First-principles data

According to r2SCAN meta-GGA, cubic antiperovskite Ca<sub>3</sub>SiO has a formation energy of -1.6 eV per atom.
At the r2SCAN meta-GGA level, the thallium zinc gallium telluride TlZn<sub>2</sub>GaTe<sub>4</sub> [Ama2] shows a magnetization M of 0.0 μB per atom.
According to HSE06 hybrid DFT, the cesium silver scandium chloride Cs<sub>2</sub>AgScCl<sub>6</sub> [Fm-3m] has a computed E<sub>gap</sub> of 4.9 eV.
According to r²SCAN+U, BaMnO<sub>2</sub>Cl [Cmcm] has a volume of 21 Å³ per atom.
According to r²SCAN+U, Fe<sub>2</sub>TeO<sub>6</sub> (iron tellurate) [P4<sub>2</sub>/mnm] has a density of 5.72 g cm⁻³.
According to r2SCAN meta-GGA, intermetallic Nb<sub>2</sub>Mo<sub>2</sub>Co<sub>7</sub>Ga<sub>4</sub> [P-42<sub>1</sub>m] has a maximum on-site magnetic moment of 1.47 μ_B, a spontaneous magnetization of 0.41 T, an absolute spin polarisation at the Fermi level of 99 % and an energy gain of the FM state over the most stable alternative spin configuration of 31 meV per magnetic atom.
At the r²SCANh level, the strontium bismuth iron oxide Sr<sub>2</sub>BiFeO<sub>6</sub> [P2<sub>1</sub>/c] shows a magnetization M of 0.0 μB per atom.
At the r²SCAN+rVV10 level, Na2RaSb2 [I4/mmm] shows a density of 5.12 g cm⁻³, an energy above the lowest-energy combination of other phases of 11 meV per atom and an atomisation energy per atom of 2.68 eV per atom.
At the r²SCAN+rVV10 level, the gold aluminum sulfide AuAlS<sub>2</sub> [R-3m] shows a volume of 19 Å³ per atom.
According to the Bethe-Salpeter equation (on r²SCAN's bands), LiBaSF [P4/nmm] has a BSE binding energy of the lowest singlet exciton of 0.628 eV, an energy of the first bright exciton relative to the lowest singlet exciton of 212 meV, a total oscillator strength per unit volume of the lowest-energy bright exciton of 1.03 per nm³, a lowest bright exciton oscillator strength for optimally polarised light of 1.5 per nm³ and a singlet–triplet exchange splitting of the lowest exciton of 76.0 meV.
According to r²SCAN+rVV10, the thallium bismuth oxide TlBiO<sub>2</sub> [C2/c] has a modulus of rigidity (G) of 15 GPa and a Young's modulus of elasticity of 37 GPa.
At the r2SCAN meta-GGA level, the cesium magnesium zinc phosphide CsMg<sub>2</sub>Zn<sub>2</sub>P<sub>3</sub> [P-4m2] shows a formation energy of -0.6 eV per atom.